| formula | case | method | remark | ²⁷Al isotropic hyperfine coupling constant [MHz] | axial part b of the aluminum-27 hyperfine interaction (A∥ = A_iso + 2b) [MHz] |
|---|---|---|---|---|---|
| 2H-AlN | vacancy–Si complex (V_N–Si_Al), charge +1, spin 1/2, about Cs symmetry, nucleus: Al with 3 N at 1.87 to 1.89 Å, 3.2 Å from the atom with the most spin | HSE06 | the isotropic part lacks core polarization | 62.2 | 7.52 |
| sapphire (Al2O3) | Cl–Cl complex (Cl_O–Cl_O), charge +1, spin 1/2, about C1 symmetry, nucleus: Al with 3 O at 1.78 to 1.80 Å, part of the defect and with the most spin | PBEsol on HSE06 geometries | this charge is never the stable one; the isotropic part lacks core polarization | 1061 | 32.3 |